Calculations on interstitial Ni in ZrO2 (space group Pca21) with DD-RSH-CAM yield a charge-state transition level (2-/-) referenced to the VBM of 6.15 eV and a charge-state transition level (2-/-) under the CBM of 0.29 eV. Calculations on a (1 0 0)-oriented surface of tetragonal CaNiIn₅ (space group P4/mmm) (terminated by half a plane of In over CaNiIn₂) with r²SCAN yield a WF of 3.95 eV. Calculations on Mg on Ga's site in La2GaN3 (space group C2/c) with r²SCAN with HSE06 band edges (remark: further charges may be stable) yield an acceptor ionization energy (-/0) of 0.18 eV and a charge-state transition level (-/0) under the CBM of 2.45 eV. Calculations on the (101) surface of TiO(SO4)·H2O (space group P212121) (ending in half a plane of O over 2 O and O) with r²SCAN yield a height of occupied surface states above the valence-band maximum (VBM) of 0.34 eV and a direction-averaged surface stress (tensile positive) of 0.2 N/m. With HSE06, we obtain for a N–Fe defect pair (Nᵢ–Fe(Ga)) in GaN an Eb (positive means attraction) for Fermi energy at the valence band edge of 0.56 eV, an Eb (positive means attraction) for Fermi energy at mid-gap of 0.65 eV, an Eb (positive means attraction) for Fermi energy at the conduction band edge of 0.60 eV and an Eb (positive means attraction) for neutral pair from neutral constituents of 1.05 eV. Calculations on a neutral Sr vacancy (V(Sr)) in tetragonal Sr₂ZnGe₂OS₆ (space group P4̄2₁m) (Sr-rich) with r²SCAN yield an energy of formation of 7.36 eV. With r²SCAN+rVV10 with HSE06 band edges, we obtain for a Mg interstitial (Mgᵢ) in cubic ordered Mg₀.₇₅Hg₀.₂₅Te (space group P4̄3m) (remark: further charges may be stable) a charge-state transition level (+/2+) referenced to the VBM of 1.89 eV, a charge-state transition level (+/2+) under the CBM of 0.10 eV, a charge-state transition level (0/+) referenced to the VBM of 1.96 eV and a donor ionization energy (0/+) of 0.02 eV. With r²SCAN with HSE06 band edges, we obtain for a Ta vacancy (V(Ta)) in triclinic Bi₇Ta₃O₁₈ (space group P1) (on the 1a site, fractional coordinates 0.83, 0.65, 0.79) (remark: further charges may be stable) a number of unpaired electrons (q = +2) of 1, a number of unpaired electrons (q = +1) of 2, a number of unpaired electrons (q = -1) of 0.00, a number of unpaired electrons (q = -3) of 0.00 and a number of unpaired electrons (q = -5) of 0.00. With r²SCAN+rVV10, we obtain for a (0 1 0)-oriented surface of β-SnSe (space group Cmcm) (terminated by Sn over Se) a cleavage energy Ecl of 33.0 meV/Å² and a direction-averaged surface stress (tensile positive) of -0.2 N/m. Calculations on a (0 1 0)-oriented surface of orthorhombic Dy₃InS₆ (space group Pnnm) (terminated by half a plane of In over S, from the bulk band edges) with HSE06 (remark: 4f levels left out) yield a CBM depth below vacuum of 4.91 eV. With HSE06, we obtain for a F–La defect pair (Fᵢ–La(Hf)) in monoclinic HfO₂ (remark: the host may rearrange around La_Hf–F_i(+1); a lower state of La_Hf–F_i(+1) may be missing; the host may rearrange around La_Hf(+2); F_i(+1) can rearrange into a lower defect; F_i can rearrange into a lower defect) an Eb (positive means attraction) for Fermi level at the host's own trapped hole's level of 1.97 eV. With r²SCAN with HSE06 band edges, we obtain for cubic Ca₆HfO₈ (space group Fm3̄m) a p-type doping limit above the VBM of 1.70 eV and an n-type pinning energy below the conduction band minimum of 0.25 eV. With r²SCAN, we obtain for the (001) surface of YNiGe2 (space group Cmcm) (ending in YNiGe2 over YNiGe2) a Δz of surface Y (positive away from the slab center) of -0.16 Å and a Δz of surface Ni (positive away from the slab center) of -0.06 Å. With r²SCAN, we obtain for a neutral Pb vacancy (V(Pb)) in hexagonal SrHgPb (space group P6₃mc) (Pb-rich) an energy of formation of 1.06 eV. Calculations on N incorporated on the S sublattice (N(S)) in monoclinic KHfS₂F (space group P2₁/m) (Wyckoff 2e, x = 0.68, y = 0.25, z = 0.97) with DD-RSH-CAM yield a charge-state transition level (-/+) referenced to the VBM of 1.34 eV and a charge-state transition level (-/+) under the CBM of 2.36 eV. With r²SCAN with HSE06 band edges, we obtain for Ga vacancy in ZnGa2O4 (space group Imma) (site 4e at 0 0.25 0.63) a charge-state transition level (3-/2-) referenced to the VBM of 1.95 eV and a charge-state transition level (3-/2-) under the CBM of 1.41 eV. Calculations on a (1 0 1)-oriented surface of ThCr2Si2-type LaPd₂As₂ (terminated by Pd over As) with r²SCAN yield a WF of 4.79 eV. With r²SCAN, we obtain for a neutral O vacancy in Ba20Ga5Ir7O44 (space group Pm) (site 1a at 0.01 0 0.58, O-rich) an energy of formation of 2.30 eV. With HSE06, we obtain for monoclinic MgGeSe₃ (space group P2₁/m) a calculated monolayer energy gap of 1.67 eV. Calculations on the (100) surface of Zn(N3)2 (space group C2) (ending in N over N, N and Zn, from the bulk band edges) with HSE06 yield a CBM depth below vacuum of 3.84 eV. Calculations on a randomly mixed alloy of Cu₁.₅Co₀.₅MnSn (space group Fm3̄m) with r²SCAN yield an average Co–Mn bond length of 2.64 Å, an average Co–Sn bond length of 2.65 Å, an average Cu–Mn bond length of 2.67 Å and an average Cu–Sn bond length of 2.67 Å. With HSE06, we obtain for a (1 0 0)-oriented surface of monoclinic Ba₂UO₂(PO₄)₂ (space group C2/m) (terminated by O over Ba, from the bulk band edges) a CBM depth below vacuum of 3.64 eV. Calculations on a Se vacancy (V(Se)) in triclinic GaPSeS₃ (space group P1) with r²SCAN with HSE06 band edges yield a ZPL (h⁺ capture at q = -1) of 2.04 eV, a relaxation energy for hole capture in charge state -1 of 0.73 eV, a mean phonon energy ħω for hole capture at q = -1 of 27 meV, a lower limit of the Huang-Rhys parameter for hole capture at q = -1 of 27.6, a classical barrier for nonradiative hole capture in charge state -1 of 0.58 eV and a vertical emission energy for radiative hole capture by the -1 state of 1.31 eV. Calculations on a (0 1 0)-oriented surface of monoclinic NiMnO₂F₂ (space group P2/c) (terminated by 2 F over Ni, from the bulk band edges) with r²SCAN+U yield an ionization potential of 6.83 eV.